First-principles data

A vacancy–Si defect pair (V_Zn–Si_Zn) in O1 Zn1 (charge +2, spin 1, about Cs symmetry, nucleus: O with 3 Zn at 2.00 to 2.01 Å, with the most spin, mean of 2 alike) was studied in HSE06 hybrid DFT, where its smallest-magnitude principal value of the ¹⁷O hyperfine tensor equals 35.9 MHz, its intermediate-magnitude principal value of the ¹⁷O hyperfine tensor equals 36.1 MHz, its ¹⁷O A-tensor eigenvalue of largest magnitude equals -153 MHz and its core-polarization contribution to the ¹⁷O isotropic hyperfine coupling constant equals 54.2 MHz.

Within r2SCAN meta-GGA, a Sb–C defect pair (Sb_Si–C_Si) in Si (charge -1, Cs but nearly C3v symmetry, atom: the defect's C, with 3 Si as neighbours) is found to have an Einstein wavenumber ν̃_E in the stiffest direction with the remaining atoms held fixed of 707 cm-1, an Einstein wavenumber along the intermediate principal axis (all other atoms fixed) of 683 cm-1 and an Einstein-oscillator wavenumber ν̃_E for one atom vibrating along its axis of smallest force constant in an otherwise rigid lattice of 258 cm-1.